First-principles data

[r2SCAN+rVV10] Hg2NbBr5 [I4mm, tetragonal]: EFG tensor eigenvalue Vzz for Hg = -23.9 ×10²¹ V/m², η of the EFG at Hg = 0.41, unsigned quadrupole coupling constant (QCC) of Hg = 224 MHz, Hg NQR frequency ν_NQR (highest line) = 115 MHz
[r²SCAN] La6RhAu2C [P21/c, monoclinic]: EFG tensor eigenvalue Vzz for Au = -14.5 ×10²¹ V/m², η of the EFG at Au = 0.80, unsigned quadrupole coupling constant (QCC) of Au = 192 MHz, Au NQR frequency ν_NQR (highest line) = 106 MHz
[r²SCAN] HfCo2Ir [P4/mmm, tetragonal]: EFG tensor eigenvalue Vzz for Ir = -24.7 ×10²¹ V/m², η of the EFG at Ir = 0.00, unsigned quadrupole coupling constant (QCC) of Ir = 488 MHz, Ir NQR frequency ν_NQR (highest line) = 244 MHz
[r²SCAN] Ti2Ir2Sn [P4/mbm, tetragonal]: EFG tensor eigenvalue Vzz for Ir = -10.8 ×10²¹ V/m², η of the EFG at Ir = 0.65